compound, space group, case, method, remark, result
SiO₂/Si(111) interface, -, Si atom (bonded to 1 H at 1.50 Å and 4 O at 1.65 to 1.78 Å; bonded to the added H; 5.1 Å into the amorphous SiO2 from the interface) at interstitial H (charge -1; 6.0 Å into the amorphous SiO2 from the interface) in a stack, HSE06 ΔSCF, atoms' shifts narrowly missed their lab check; one small model of the interface; the frozen core made Si's shifts 12% too large in test molecules; includes this model's interface dipole, ΔEB(Si 2p) referenced to the mean EB inside the Si without the defect 1.80 eV
diamond cubic Si, Fd-3m, "Al on Si's site next to interstitial O, charge -1, atom: Si with 3 Si at 2.30 to 2.34 Å, 1 Al at 2.40 Å and 1 O at 2.95 Å, 2.4 Å from the defect", r2SCAN ΔSCF, such values missed their lab check; one k-point can split like atoms by about 0.3 eV; the frozen core may make Si's shifts 10 to 20% too large, ΔEB(Si 2p) relative to the perfect crystal -1.07 eV; initial-state contribution to the Si 2p core-level shift relative to the perfect crystal -1.05 eV; final-state relaxation contribution to the Si 2p BE shift from the perfect-lattice value -0.02 eV
nitrided SiO2 on the polar faces of 4H-SiC, -, Si atom (bonded to 5 O at 1.65 to 1.74 Å; bonded to the added O; 1.9 Å into the amorphous SiO2 from the interface at the C face (000-1) of 4H-SiC) at interstitial O (charge -2; 0.6 Å into the amorphous SiO2 from the interface at the C face (000-1) of 4H-SiC) in a stack, r2SCAN ΔSCF on HSE06 geometries, atoms' shifts narrowly missed their lab check; one small model of the interface; a lower structure may be missing; the frozen core made Si's shifts 12% too large in test molecules, Si 2p binding energy shift with respect to the same atom without the defect -1.81 eV